{"compound": "PdO + OH dissociation channel of the isolated PdO(OH) molecule", "method": "PBE0-D3(BJ)//ωB97X-D3(BJ)", "remark": "not checked against measurements", "ΔE_diss(0 K) [eV]": 2.74}
{"compound": "unsupported 5-cation-layer slab model of the rutile (P42/mnm) TiO₂ (101) surface", "system": "without adsorbed species", "method": "PBEsol on r²SCAN+rVV10 geometries", "remark": "not checked against measurements", "E_surf (mean of both faces) [J/m^2]": 1.18, "abs(E_vac(top face) − E_vac(bottom face)) [eV]": 0.01}
{"compound": "wurtzite Al0.75Sc0.25N with As on 4.17% of the anion sites", "system": "stress-free, one quasi-random Al36Sc12N46As2 cell", "method": "r²SCAN+rVV10", "mean Z* of As normal to the c axis [e]": -1.85, "mean Born dynamical charge of As along [0001] or [001] (c axis) [e]": -2.42}
{"compound": "fragmentation pathway [CBrI]⁺ → CI + [Br]⁺ (gas phase)", "method": "ωB97M-V//ωB97X-D3(BJ)", "remark": "not checked against measurements", "dissociation energy D_0 [eV]": 5.92}
{"compound": "OH-terminated α-cristobalite SiO₂(101) with 4.9 single Si-OH groups per nm²", "system": "band of the Si-O stretch of O bonded to Hf and Si (mixed with the bend of OH bonded to Hf and Si; one mode per cell) at the reacting site after the step O-HfCl3* + N2H4 → O-HfCl2(NHNH2)* + HCl (earlier: HfCl4 binds at O-H and loses Cl as HCl), A_cell = 1.6 nm²", "method": "rev-vdW-DF2", "remark": "the product may have lower forms", "average bond length for the stretching mode [Å]": 1.621}
{"compound": "amorphous In-Ga-Zn oxide (In:Ga:Zn = 1:3:6)", "system": "O atom (bonded to 2 Ga and 1 Zn; 3.92 Å from the defect) at interstitial H (charge +1; as a hydroxyl; nearest metals Zn at 2.4 Å, Ga at 2.4 Å, Ga at 2.5 Å, Ga at 2.5 Å and Zn at 2.6 Å)", "method": "DFT (r2SCAN)", "remark": "not checked against measurements; a learned potential made the glass; includes a lasting rearrangement of the glass; without the cell's charged background, about 0.2 eV higher per unit of positive charge; with the core hole its sign may differ", "initial-state O 1s core-level binding energy shift relative to the O average in the defect-free film [eV]": -0.19, "O 1s BE shift (initial state only, same atom, defective minus pristine) [eV]": -0.10}
{"compound": "the reaction CF3* → CF2* + F* on Mo(110)", "method": "RPBE//rev-vdW-DF2", "remark": "further bonds break past the saddle", "activation energy from the adsorbed reactant [eV]": 0.08}
{"compound": "Ge(111), with one H on each top Ge atom", "system": "etch step (*Ge)3GeH + H2O(g) → (*Ge)2GeH(OH) + *GeH (H2O breaking the Ge-Ge back bond), 1.25 nm² cell", "method": "transition-state theory on HSE06-D3(BJ)//r²SCAN+rVV10", "remark": "r2SCAN+rVV10 missed its lab check on barriers", "log base 10 of the number of barrier crossings per second per open site from the gas at 25 °C and 1 Torr": -30.1, "log base 10 of the number of barrier crossings per second per open site from the gas at 250 °C and 1 Torr": -16.1, "log base 10 of the number of barrier crossings per second per open site from the gas at 600 °C and 1 Torr": -8.5, "log10 of the rate constant in s⁻¹ for reaction from the adsorbed state at 25 °C": -23.9}
{"compound": "polar Pca2₁ phase of ZrO₂ with 6.25 cat.% Cr and compensating vacancies on 1.56% of O sites", "system": "zero stress, one Zr₃₀Cr₂O₆₃ special quasirandom structure (SQS)", "method": "DFT (LDA)", "remark": "not checked against measurements", "mean high-frequency relative permittivity": 5.62}
{"compound": "β-Si3N4(0001) with 6.0 Si-H and 6.0 NH per nm²", "system": "reaction Si-H* + aniline → Si-NHPh* + H2, 1.50 nm² cell, gas at 10 Pa", "method": "transition-state theory on r²SCAN+rVV10", "remark": "this method missed its lab check on sticking probabilities", "Arrhenius activation energy E_a with the adsorbed state as initial state, T = 250 °C [eV]": 2.19, "log10 of the prefactor of the reaction from the adsorbed state in s⁻¹ at 250 °C": 12.2, "log k (base 10, k in s⁻¹) for the surface reaction from the adsorbed state at 250 °C": -8.9, "lg(k_rev/s⁻¹), T = 250 °C": -12.4, "base-10 logarithm of the reactive sticking coefficient, 250 °C": -20.8}
{"compound": "InGaZnO₄", "space_group": "P2/m, monoclinic", "system": "vacancy–hafnium defect pair (V_Ga–Hf_In), Ga and Zn ordered in rows, charge -1, spin 1/2, on the In site with 6 O at a mean 2.19 Å, about C1 symmetry, nucleus: Zn with 4 O at 1.95 to 2.00 Å, 1.96 Å from the atom with the most spin, the higher in isotropic coupling's size of 2 such", "method": "hybrid DFT (HSE06)", "Voronoi spin population of the atom [electrons]": 0.008, "spin-up minus spin-down s occupation in the atom's PAW sphere [electrons]": -0.004, "site-projected net spin of p character (PAW sphere) [electrons]": -0.005, "N_d↑ − N_d↓ in the atom's PAW sphere [electrons]": 0.016}
{"compound": "amorphous Al2O3 with 7.2 OH per nm²", "system": "reaction Mo(MeCp)(CO)2(NO) → Mo(MeCp)(CO)(NO)* + CO (Mo(MeCp)(CO)2(NO) = dicarbonyl(methylcyclopentadienyl)(nitrosyl)molybdenum) at a full inhibitor layer of acetylacetone (enol) (bound by Hacac + OH* → C5H7O2* + H2O; 3.6 per nm²), less one molecule per cell,, 1.11 nm² cell", "method": "rev-vdW-DF2//r²SCAN+rVV10", "remark": "not checked against measurements; one patch of a glass that a learned potential made; the slab has a lower form", "transition-state energy relative to the separated reactants [eV]": 1.69, "ΔE‡ (from the adsorbed state) [eV]": 2.27, "ΔE_TS = E_TS(with inhibitor) − E_TS(without inhibitor), best site on each surface [eV]": 1.35, "reaction energy from the separated reactants to the adsorbed products [eV]": 1.49, "reaction energy from the separated reactants to the separated products [eV]": 1.62}
{"compound": "AlHF/Ru(0001)", "method": "rev-vdW-DF2", "d_min(Al–Ru), adsorbate Al to surface Ru [Å]": 2.48, "d_min(H–Ru), adsorbate H to surface Ru [Å]": 1.68, "Al-F bond length of the adsorbed species [Å]": 1.66, "Al-H bond length of the adsorbed species [Å]": 1.96}
{"compound": "buckled-dimer Si₀.₅Ge₀.₅(100)p(2×2) surface without adsorbates", "system": "O atom (bonded to H and C) of intact adsorbed acetic acid, at a coverage of 0.82/nm²", "method": "r²SCAN ΔSCF on r²SCAN+rVV10 geometries", "remark": "one random arrangement of the alloy; less sure, as electrons probably drifted into a level that the hole pulls down", "binding energy E_b of the oxygen 1s level with respect to the vacuum level of the surface without adsorbates (calibrated to one measured line) [eV]": 538.99}
{"compound": "fluorine-passivated wurtzite ZnO(101̄0) with 11.9 fluorine atoms per nm²", "system": "ligand transfer F* + Al(CH3)3 → CH3* + AlF(CH3)2, which hands CH3 to a top Zn atom (originally bonded to 4 F and 1 O; already with 1 CH3 in place of as many F; already 4.5 Å from its original site), A = 1.34 nm² per surface cell", "method": "HSE06-D3(BJ)//r²SCAN+rVV10", "remark": "r2SCAN+rVV10 missed its lab check on barriers; a higher saddle may lie on the way; a lower path may exist; the barrier may be largely the molecule's release from another site; the surface is metastable, as it has a lower form", "ΔE‡ relative to the adsorbed state [eV]": 1.04, "transition-state energy relative to the separated reactants [eV]": -0.89, "reverse barrier from an intermediate [eV]": 0.25, "overall energy barrier, desorption included (largest energy rise from any state to any later state) [eV]": 1.53}
{"compound": "cleavage of hydrogen from surface-bound CH₃NH, with CH₃N and H both staying adsorbed, on Mo₅Si₃(110) terminated by silicon", "method": "optB88-vdW//rev-vdW-DF2", "remark": "the same calculation in rev-vdW-DF2 missed its lab check", "activation energy from the adsorbed reactant [eV]": 1.32}
{"compound": "Pd₅TlSe", "space_group": "P4/mmm, tetragonal", "system": "DFT-r2SCAN optimised crystal structure", "method": "DFT-PBEsol", "ballistic conductance per unit area across the (001) plane [×10¹⁵ S/m²]": 0.382, "ballistic conductance per unit area across the (100) plane [×10¹⁵ S/m²]": 0.371, "ballistic conductance per unit area across the (110) plane [×10¹⁵ S/m²]": 0.410, "ballistic conductance per unit area across the (101) plane [×10¹⁵ S/m²]": 0.392, "ballistic conductance per unit area across the (111) plane [×10¹⁵ S/m²]": 0.404}
{"compound": "HfO₂ on InGaZnO₄ (both amorphous)", "system": "O atom (bonded to 1 Zn at 1.92 Å and 2 In at 2.06 to 2.10 Å; 3.2 Å from the defect's centre; 4.6 Å into the amorphous InGaZnO4 from the interface) at an O vacancy (charge 0; 5.2 Å into the amorphous InGaZnO4 from the interface) in a stack", "method": "r²SCAN ΔSCF on HSE06 geometries", "remark": "atoms' shifts narrowly missed their lab check; one small model of the interface", "core-level shift (CLS) of O 1s from its mean binding energy inside the pristine (defect-free) amorphous InGaZnO₄ [eV]": -1.02}
{"compound": "O vacancy whose neighbors include 2 N in place of 2 O, near the interface of a-HfO₂ on a-In₃GaZn₂O₈", "system": "distance from interface 1 into the amorphous HfO₂: 0.1 Å", "method": "HISS", "remark": "one site in one model; a metastable level in HSE06; the glass itself may hold the carrier; the defect moves or rebonds away from this site; a nearby site is lower; a lower state of another sort isn't counted; includes a wider rearrangement of the stack; the same calculation in HSE06 missed its lab check", "ε(+3/+2) − E_VBM, a-In₃GaZn₂O₈ [eV]": 2.89}
{"compound": "defect-free freestanding 1H-WS₂ monolayer with one Cl atom on it", "system": "at its landing site", "method": "rev-vdW-DF2 on r²SCAN+rVV10 geometries", "net spin moment [μB]": 1}
{"compound": "gas-phase dissociation Cu(acac)(NCMe) → Cu(NCMe) + acac", "system": "NCMe: acetonitrile, acac: acetylacetonato", "method": "B2GP-PLYP-D3(BJ)//ωB97X-D3(BJ)", "remark": "not checked against measurements", "ΔE_diss(0 K) [eV]": 4.37}
{"compound": "gaseous Cu(vtms)", "system": "name: (vinyltrimethylsilane)copper", "method": "B2GP-PLYP-D3(BJ)//ωB97X-D3(BJ)", "remark": "not checked against measurements", "ionization energy without geometry relaxation [eV]": 5.90, "IE_ad (rearranged cation structure) [eV]": 5.39, "vertical electron affinity [eV]": 0.31, "AEA (anion consists of loosely bound fragments) [eV]": 0.93, "vertical detachment energy (VDE) of the anion as a loosely bound fragment complex [eV]": 1.27}
{"compound": "one Na atom on free-standing monolayer 1H-MoSe2 with one Se vacancy in the upper face", "system": "where it lands from above, in a periodic sheet of 80 atoms", "method": "HSE06+rVV10 on r²SCAN+rVV10 geometries", "HOMO energy relative to the vacuum level on the atom's side [eV]": -5.05, "lowest unoccupied molecular orbital (LUMO) energy with respect to the vacuum on the atom's side of the sheet [eV]": -3.84}
{"compound": "amorphous Ga2O3", "system": "Ga atom (neighbours O at 1.81, 1.86, 1.88 and 1.96 Å; nearest metal Ga at 3.17 Å; 2.65 Å from the defect) at interstitial H (charge +1; as a hydroxyl; nearest metals Ga at 2.3 Å, Ga at 2.6 Å, Ga at 2.7 Å, Ga at 2.8 Å and Ga at 2.9 Å)", "method": "DFT (r2SCAN)", "remark": "such values missed their lab check; a learned potential made the glass; includes a lasting rearrangement of the glass", "⁷¹Ga NMR quadrupolar coupling parameter C_Q [MHz]": 24.3, "quadrupolar asymmetry": 0.83}
{"compound": "electron-attachment-induced fragmentation of vapor-phase SFBr into SBr⁻ and neutral F", "method": "PBE0-D3(BJ)//ωB97X-D3(BJ)", "remark": "not checked against measurements", "thermochemical threshold at 0 K [eV]": 0.95}
{"compound": "the reaction SiI* → I* + Si* on Si-terminated PtSi(011) (axes b < a < c)", "method": "harmonic transition-state theory on RPBE//rev-vdW-DF2", "log10(k_f/s⁻¹) at 200 °C": 10.9, "log10(k_f/s⁻¹) at 300 °C": 11.2, "log10(k_f/s⁻¹) at 400 °C": 11.4, "log10 of the reverse rate coefficient in s⁻¹ per surface site at 300 °C, for unit coverages of the reacting species": 8.1}
{"compound": "gas-phase reaction AlClF2 → AlClF + F", "method": "a collision-limit estimate on ωB97M-V//PBE0-D3(BJ) with Lindemann falloff", "remark": "not checked against measurements", "log₁₀ k_ub (s⁻¹), upper bound at T = 300 °C and p(N₂) = 100 Pa": -44.2}
{"compound": "LaF₃ (0001) surface", "system": "reaction La* + en(g) → La(en)* (en = ethylenediamine) at a top La atom (originally bonded to 9 F), A = 1.33 nm² per surface cell", "method": "RPBE//r²SCAN+rVV10", "remark": "not checked against measurements", "ΔE of ligand uptake [eV]": -0.48}
{"compound": "Y on Ta's site in amorphous Ta2N", "system": "mean over sites", "method": "PBEsol on r²SCAN geometries", "remark": "not checked against measurements; a learned potential made the glass; only 2 sites gave a value; sites were chosen for an easy hop of the host's atom", "dopant–vacancy pair binding energy, adjacent Ta vacancy, positive if attractive [eV]": 1.37}
{"compound": "reaction C₂F₄(g) + e⁻ → C₂F₃(g) + F⁻(g)", "system": "parent molecule: tetrafluoroethylene", "method": "PBE0-D3(BJ)//ωB97X-D3(BJ)", "remark": "not checked against measurements", "thermochemical threshold at 0 K [eV]": 2.13}
{"compound": "a-GaZnO (Ga:Zn = 1:5)", "system": "H atom (neighbours Zn at 1.67 Å (which has 3 O), Zn at 1.78 Å (4 O); nearest O at 2.46 and 2.71 Å) at interstitial H (charge 0; as H on metal; nearest metals Zn at 1.7 Å, Zn at 1.8 Å, Zn at 3.1 Å, Zn at 3.3 Å and Ga at 3.3 Å)", "method": "HSE06 on r²SCAN geometries", "remark": "a learned potential made the glass; the structure isn't a minimum in HSE06; this form is never the stable one in HSE06", "s-like net spin within the atom's PAW radius [electrons]": 0.122}
{"compound": "one excess Ru atom in hydrogenated a-SiN at 20 at.% H", "system": "charge state q = -1, lowest-energy site per supercell, averaged over supercells", "method": "DFT (r2SCAN)", "remark": "this method missed its lab check; the glass is a bond-switching model", "distance between Ru and the closest atom [Å]": 1.64}